layered hexagonal phase of AlN with a scandium cation fraction of 8.33%, constrained to stay flat, pinned to the wurtzite polymorph's (0001) surface mesh, biaxial in-plane strain of +1%, cation disorder from a single Al44Sc4N48 SQS / HSE06 on r²SCAN+rVV10 geometries (remark: not checked against measurements) / valence-band maximum (VBM) position vs. that of the WZ film, with energies lined up at the anions: 1.38 eV / conduction-band minimum (CBM) position vs. that of the WZ film, with energies lined up at the anions: -0.02 eV
layered hexagonal phase of AlN with a lanthanum cation fraction of 16.7%, constrained to stay flat, pinned to the wurtzite polymorph's (0001) surface mesh, biaxial in-plane strain of +1%, cation disorder from a single Al40La8N48 SQS / HSE06 on r²SCAN+rVV10 geometries (remark: not checked against measurements) / valence-band maximum (VBM) position vs. that of the WZ film, with energies lined up at the anions: 0.34 eV / conduction-band minimum (CBM) position vs. that of the WZ film, with energies lined up at the anions: -0.06 eV
AlN:Ca,Si (8.33 and 8.33 cat%, respectively), layered hexagonal structure with the layers fixed flat, pinned to the wurtzite polymorph's (0001) surface mesh, biaxial in-plane strain of 0%, cation disorder from a single Al40Ca4Si4N48 SQS / HSE06 on r²SCAN+rVV10 geometries (remark: not checked against measurements) / valence-band maximum (VBM) position vs. that of the WZ film, with energies lined up at the anions: 0.79 eV / conduction-band minimum (CBM) position vs. that of the WZ film, with energies lined up at the anions: 0.66 eV
layered hexagonal phase of AlN with a gadolinium cation fraction of 16.7%, constrained to stay flat, pinned to the wurtzite polymorph's (0001) surface mesh, biaxial in-plane strain of +3%, cation disorder from a single Al40Gd8N48 SQS / HSE06 on r²SCAN+rVV10 geometries (remark: not checked against measurements; 4f levels left out) / valence-band maximum (VBM) position vs. that of the WZ film, with energies lined up at the anions: 1.09 eV / conduction-band minimum (CBM) position vs. that of the WZ film, with energies lined up at the anions: -0.19 eV
layered hexagonal phase of AlN with a lanthanum cation fraction of 8.33%, constrained to stay flat, pinned to the wurtzite polymorph's (0001) surface mesh, biaxial in-plane strain of -2%, cation disorder from a single Al44La4N48 SQS / HSE06 on r²SCAN+rVV10 geometries (remark: not checked against measurements) / valence-band maximum (VBM) position vs. that of the WZ film, with energies lined up at the anions: 0.32 eV / conduction-band minimum (CBM) position vs. that of the WZ film, with energies lined up at the anions: -0.46 eV
layered hexagonal phase of Al0.75Sc0.25N with a lanthanum cation fraction of 16.7%, constrained to stay flat, pinned to the wurtzite polymorph's (0001) surface mesh, biaxial in-plane strain of -2%, cation disorder from a single Al28Sc12La8N48 SQS / HSE06 on r²SCAN+rVV10 geometries (remark: not checked against measurements) / valence-band maximum (VBM) position vs. that of the WZ film, with energies lined up at the anions: 0.22 eV / conduction-band minimum (CBM) position vs. that of the WZ film, with energies lined up at the anions: -0.25 eV
layered h-GaN (constrained to planar sheets), +1% biaxial strain relative to the wurtzite phase's (0001) plane / HSE06 on r²SCAN+rVV10 geometries (remark: not checked against measurements) / valence-band maximum (VBM) position vs. that of the WZ film, with energies lined up at the anions: 0.33 eV / conduction-band minimum (CBM) position vs. that of the WZ film, with energies lined up at the anions: 0.29 eV
layered hexagonal phase of AlN with a boron cation fraction of 16.7%, constrained to stay flat, pinned to the wurtzite polymorph's (0001) surface mesh, biaxial in-plane strain of +2%, cation disorder from a single Al40B8N48 SQS / HSE06 on r²SCAN+rVV10 geometries (remark: not checked against measurements) / valence-band maximum (VBM) position vs. that of the WZ film, with energies lined up at the anions: 0.77 eV / conduction-band minimum (CBM) position vs. that of the WZ film, with energies lined up at the anions: 0.01 eV
layered hexagonal phase of AlN with a boron cation fraction of 8.33%, constrained to stay flat, pinned to the wurtzite polymorph's (0001) surface mesh, biaxial in-plane strain of +3%, cation disorder from a single Al44B4N48 SQS / HSE06 on r²SCAN+rVV10 geometries (remark: not checked against measurements) / valence-band maximum (VBM) position vs. that of the WZ film, with energies lined up at the anions: 0.96 eV / conduction-band minimum (CBM) position vs. that of the WZ film, with energies lined up at the anions: 0.41 eV
layered hexagonal (held flat) GaN with B on 16.7% of the cation sites, clamped to the wurtzite phase's (0001) plane at -2% biaxial strain, one quasi-random Ga40B8N48 cell / HSE06 on r²SCAN+rVV10 geometries (remark: not checked against measurements) / valence-band maximum (VBM) position vs. that of the WZ film, with energies lined up at the anions: -0.25 eV / conduction-band minimum (CBM) position vs. that of the WZ film, with energies lined up at the anions: -0.65 eV
layered hexagonal phase of GaN with a gadolinium cation fraction of 16.7%, constrained to stay flat, pinned to the wurtzite polymorph's (0001) surface mesh, biaxial in-plane strain of +3%, cation disorder from a single Ga40Gd8N48 SQS / HSE06 on r²SCAN+rVV10 geometries (remark: not checked against measurements; 4f levels left out) / valence-band maximum (VBM) position vs. that of the WZ film, with energies lined up at the anions: 0.43 eV / conduction-band minimum (CBM) position vs. that of the WZ film, with energies lined up at the anions: 0.15 eV
layered hexagonal phase of GaN with an indium cation fraction of 33.3%, constrained to stay flat, pinned to the wurtzite polymorph's (0001) surface mesh, biaxial in-plane strain of 0%, cation disorder from a single Ga32In16N48 SQS / HSE06 on r²SCAN+rVV10 geometries (remark: not checked against measurements) / valence-band maximum (VBM) position vs. that of the WZ film, with energies lined up at the anions: -0.12 eV / conduction-band minimum (CBM) position vs. that of the WZ film, with energies lined up at the anions: 0.17 eV